Ga at the Σ5 (310)[001] symmetric tilt grain boundary in fcc Ag, one solute atom per 1.07 nm² | r2SCAN meta-GGA (remark: not checked against measurements) | free-surface segregation energy, ΔE_seg^FS, relative to substitutional solute in bulk Ag, with the solute where cleavage leaves it (negative = segregation favored) -0.24 eV